DFT results

crystal	symmetry	case	functional	work function [eV]
(101̄1)-oriented Al₃Ga₂ surface	R3̄m	7.5 Å thick	DFT-PBEsol	4.25
(101)-oriented GaZn₄Pt₅ surface	P4/mmm	8.4 Å thick	DFT-PBEsol	4.97